First-principles data

Within r²SCAN-D4//ωB97X-D3(BJ), the gas-phase dissociative ionization e⁻ + SiMe(OH)3 → SiMe(OH)2 + OH⁺ + 2 e⁻ (remark: not checked against measurements) is found to have a thermodynamic threshold (T = 0 K) of 18.56 eV.
the gas-phase electron-impact dissociative ionization RhCl2(NH2) + e⁻ → NH2⁺ + RhCl2 + 2e⁻ was studied in PBE0-D3(BJ)//ωB97X-D3(BJ) (remark: not checked against measurements; a ground state's spin is unsure), where its thermodynamic threshold (T = 0 K) equals 13.18 eV.
the gas-phase ion-pair formation e⁻ + SnEt3 → SnEt2⁻ + C2H5⁺ + e⁻ was studied in PBE0-D3(BJ)//ωB97X-D3(BJ) (remark: not checked against measurements), where its thermodynamic threshold (T = 0 K) equals 8.82 eV.
Within B2GP-PLYP-D3(BJ)//ωB97X-D3(BJ), the gas-phase DEA reaction CF2I2 + e⁻ → CFI2 + F⁻ (remark: not checked against measurements) is found to have a thermodynamic threshold (T = 0 K) of 1.26 eV.
the gas-phase ion-pair formation e⁻ + Me-amd → CH3NCCH3⁻ + NMe⁺ (rearranged) + e⁻ (parent molecule: the neutral radical of the N,N'-dimethylacetamidinato ligand) was studied in ωB97M-V//ωB97X-D3(BJ) (remark: not checked against measurements), where its thermodynamic threshold (T = 0 K) equals 10.40 eV.
the gas-phase dissociative ionization e⁻ + AlH3(CO) → AlH2(CO)⁺ + H + 2 e⁻ was studied in PBE0-D3(BJ)//ωB97X-D3(BJ) (remark: not checked against measurements), where its thermodynamic threshold (T = 0 K) equals 10.07 eV.
the gas-phase DEA reaction CoF2Cl + e⁻ → CoFCl + F⁻ was studied in PBE0-D3(BJ)//ωB97X-D3(BJ) (remark: not checked against measurements), where its thermodynamic threshold (T = 0 K) equals -0.22 eV.
electron-impact cracking of W(CO)4(PF3) gas to W(CO)4⁺ + PF3 + 2e⁻ was studied in ωB97M-V//ωB97X-D3(BJ) (remark: not checked against measurements; far from the other functionals), where its thermodynamic threshold (T = 0 K) equals 9.60 eV.
the gas-phase dissociative electron attachment e⁻ + SiMe2(OSiH3) → SiMe(OSiH3) + CH3⁻ was studied in PBE0-D3(BJ)//ωB97X-D3(BJ) (remark: not checked against measurements), where its thermodynamic threshold (T = 0 K) equals 2.53 eV.
Within PBE0-D3(BJ)//ωB97X-D3(BJ), the gas-phase dissociative ionization e⁻ + SiPh(OMe) → SiPh + OCH3⁺ (rearranged) + 2 e⁻ (remark: not checked against measurements) is found to have a thermodynamic threshold (T = 0 K) of 11.79 eV.
the gas-phase DEA reaction OsF3 + e⁻ → OsF2⁻ + F was studied in ωB97M-V//ωB97X-D3(BJ) (remark: not checked against measurements), where its thermodynamic threshold (T = 0 K) equals 1.39 eV.
the electron-impact fragmentation of AgCl(CO) gas into the cation Ag(CO)⁺ and the atomic anion Cl⁻ was studied in CCSD(T)//ωB97X-D3(BJ) (remark: not checked against measurements), where its thermodynamic threshold (T = 0 K) equals 7.20 eV.
the gas-phase dissociative electron attachment e⁻ + NEt2 → CH3CH2NCH2 + CH3⁻ (parent molecule: diethylaminyl radical) was studied in CCSD(T)//ωB97X-D3(BJ) (remark: not checked against measurements), where its thermodynamic threshold (T = 0 K) equals 0.89 eV.
Within r²SCAN-D4//ωB97X-D3(BJ), the gas-phase dissociative electron attachment e⁻ + AlMe2(AsH3) → AlMe(AsH3)⁻ + CH3 (remark: not checked against measurements) is found to have a thermodynamic threshold (T = 0 K) of 1.83 eV.
Within PBE0-D3(BJ)//ωB97X-D3(BJ), In–O bond scission on electron attachment to gas-phase InO giving In⁻ and neutral O (remark: not checked against measurements; an atom's spin-orbit lowering may be too small) is found to have a thermodynamic threshold (T = 0 K) of 2.92 eV.
the gas-phase electron-impact dissociative ionization MoBr2(CO)3 + e⁻ → CO⁺ + MoBr2(CO)2 + 2e⁻ was studied in PBE0-D3(BJ)//ωB97X-D3(BJ) (remark: not checked against measurements; a ground state's spin is unsure), where its thermodynamic threshold (T = 0 K) equals 15.08 eV.